First-principles data

reaction of SiF(NH2)3 with NH3 to form Si(NH2)4 and HF in the gas phase / PW6B95-D3(BJ)//ωB97X-D3(BJ) / H(products) − H(reactants) at 298 K: 95.3 kJ mol⁻¹
the gas-phase protolysis Si(NH2)3(OCH3) + NH3 → Si(NH2)4 + CH3OH / ωB97M-V//ωB97X-D3(BJ) / H(products) − H(reactants) at 298 K: 48.1 kJ mol⁻¹ / Gibbs free energy change for the reaction at 100 °C and 1 bar: 51.6 kJ mol⁻¹ / Gibbs free energy change for the reaction at 200 °C and 1 bar: 51.9 kJ mol⁻¹ / Gibbs free energy change for the reaction at 300 °C and 1 bar: 52.0 kJ mol⁻¹ / Gibbs free energy change for the reaction at 400 °C and 1 bar: 52.0 kJ mol⁻¹
reaction of Hf(OH)Cl3 with H2O to form Hf(OH)2Cl2 and HCl in the gas phase / ωB97M-V//ωB97X-D3(BJ) (remark: this method missed its lab check on transition metals' reaction enthalpies) / H(products) − H(reactants) at 298 K: 17.5 kJ mol⁻¹ / Gibbs free energy change for the reaction at 100 °C and 1 bar: 14.9 kJ mol⁻¹ / Gibbs free energy change for the reaction at 200 °C and 1 bar: 13.7 kJ mol⁻¹ / Gibbs free energy change for the reaction at 300 °C and 1 bar: 12.3 kJ mol⁻¹ / Gibbs free energy change for the reaction at 400 °C and 1 bar: 10.7 kJ mol⁻¹
the gas-phase ligand exchange Ni(acac)2 + Al(CH3)2Cl → Ni(acac)Cl + Al(acac)(CH3)2, acac: acetylacetonate / r2SCAN-D4//ωB97X-D3(BJ) (remark: not checked against measurements; a ground state's spin is unsure) / H(products) − H(reactants) at 298 K: -65.1 kJ mol⁻¹
the gas-phase ligand exchange Co(tmeda)Cl2 + SiH2Cl2 → CoH(tmeda)Cl + SiHCl3, tmeda: tetramethylethylenediamine / PBE0-D3(BJ)//ωB97X-D3(BJ) (remark: not checked against measurements) / H(products) − H(reactants) at 298 K: 88.3 kJ mol⁻¹
the gas-phase ligand exchange Nb(CH3)2Cl3 + Al(CH3)3 → Nb(CH3)3Cl2 + Al(CH3)2Cl / r2SCAN-D4//ωB97X-D3(BJ) (remark: not checked against measurements) / H(products) − H(reactants) at 298 K: -20.3 kJ mol⁻¹
metathesis reaction WHBr4 + AlH3 → WH2Br3 + AlH2Br in the gas phase / r2SCAN-D4//ωB97X-D3(BJ) (remark: not checked against measurements; strong spin-orbit coupling is left out) / H(products) − H(reactants) at 298 K: -73.8 kJ mol⁻¹
reaction of In(OH)Cl2 with H2O to form In(OH)2Cl and HCl in the gas phase / ωB97M-V//ωB97X-D3(BJ) / H(products) − H(reactants) at 298 K: 79.6 kJ mol⁻¹ / Gibbs free energy change for the reaction at 100 °C and 1 bar: 83.2 kJ mol⁻¹ / Gibbs free energy change for the reaction at 200 °C and 1 bar: 83.9 kJ mol⁻¹ / Gibbs free energy change for the reaction at 300 °C and 1 bar: 84.4 kJ mol⁻¹ / Gibbs free energy change for the reaction at 400 °C and 1 bar: 84.8 kJ mol⁻¹
the gas-phase ligand exchange Zn(C2H5)2 + Al(N(CH3)2)3 → Zn(N(CH3)2)(C2H5) + Al(N(CH3)2)2(C2H5) / PBE0-D3(BJ)//ωB97X-D3(BJ) (remark: not checked against measurements) / H(products) − H(reactants) at 298 K: 47.4 kJ mol⁻¹
the gas-phase reaction NiF2 + H2 → NiHF + HF / CCSD(T)//PBE0-D3(BJ) (remark: not checked against measurements; the program warned about an electronic state; a large T1 diagnostic) / molar enthalpy of reaction, Δ_rH_m, at 298 K: 93.4 kJ mol⁻¹
the gas-phase protolysis TaHF4 + H2 → TaH2F3 + HF / PBE0-D3(BJ)//ωB97X-D3(BJ) (remark: the same calculation in ωB97M-V missed its lab check on transition metals' reaction enthalpies) / H(products) − H(reactants) at 298 K: 168.6 kJ mol⁻¹
gas-phase reaction of Ir(CH2CHCH2)(CO)2 with CH4 giving the oxidative-addition product IrH(CH2CHCH2)(CH3)(CO)2 / PBE0-D3(BJ)//ωB97X-D3(BJ) (remark: the same calculation in ωB97M-V missed its lab check on transition metals' reaction enthalpies) / H(products) − H(reactants) at 298 K: 46.4 kJ mol⁻¹
gas-phase abstraction Ru(C6H6)(chd) + Br → Ru(cyclo[CH2CHCHCHCHCH])(C6H6) + HBr, chd: 1,3-cyclohexadiene / PW6B95-D3(BJ)//ωB97X-D3(BJ) (remark: the same calculation in ωB97M-V missed its lab check on transition metals' reaction enthalpies) / H(products) − H(reactants) at 298 K: -15.0 kJ mol⁻¹
the gas-phase protolysis SiI2(CH3)(N(CH3)2) + HI → SiI3N(CH3)2 + CH4 / PBE0-D3(BJ)//ωB97X-D3(BJ) / H(products) − H(reactants) at 298 K: -66.4 kJ mol⁻¹
metathesis reaction HfHCl3 + SiH4 → HfH2Cl2 + SiH3Cl in the gas phase / PBE0-D3(BJ)//ωB97X-D3(BJ) (remark: not checked against measurements) / H(products) − H(reactants) at 298 K: 125.3 kJ mol⁻¹
the gas-phase ligand exchange AlH2(CH3) + SiH4 → AlH3 + SiH3CH3 / PBE0-D3(BJ)//ωB97X-D3(BJ) (remark: not checked against measurements) / H(products) − H(reactants) at 298 K: 3.5 kJ mol⁻¹